Computed values

Compound	Symmetry	System	Theory	Remark	Result	experimental value
PbSn3Se4	Pm, no. 6	-	SOGGA	-	orientationally averaged effective hole mass (harmonic average) 0.107 mₑ	-
ordered Ga0.2Al0.8N	I4/m, no. 87	-	LDA	doubtful	orientationally averaged effective hole mass (harmonic average) 0.605 mₑ	-
Rb3K2CuP2	R-3m, no. 166	-	GGA-PBEsol	doubtful	orientationally averaged effective hole mass (harmonic average) 1.475 mₑ	-
Ag2PdCoF6	P-1, no. 2	-	PBEsol+U	doubtful	orientationally averaged effective hole mass (harmonic average) 3.993 mₑ	-
S (sulphur)	C2/c, no. 15	-	r2SCAN+D3(BJ)	-	orientationally averaged effective hole mass (harmonic average) 0.469 mₑ; Voigt–Reuss–Hill shear modulus 9.59 GPa; Young's modulus (Voigt–Reuss–Hill average) 23.67 GPa; Hill-averaged Poisson ratio 0.234	S (Fddd): Young's modulus = 19.5 GPa; S (amorphous, glassy): shear modulus = 2.1 GPa (273 K), Poisson's ratio = 0.379 (273 K)
Ca2HgBr6	C2/m	-	r2SCAN+D3(BJ)-ATM	doubtful	orientationally averaged effective hole mass (harmonic average) 1.205 mₑ	-
InGaSTe	R3m	sheet, 2 layers	optB88-vdW	-	orientationally averaged effective hole mass (harmonic average) 2.260 mₑ	-
MgI2 (magnesium iodide)	P3m1, no. 156	nanosheet, number of layers: 2	r2SCAN+D3(BJ)	-	orientationally averaged effective hole mass (harmonic average) 0.721 mₑ	-